Computed values

Formula	Symmetry	Functional	Magnitude of C_Q(Mg) [MHz]	Frequency of the uppermost Mg NQR line [MHz]
CsTmMgS3	Cmcm	r²SCAN+rVV10	7.40	2.16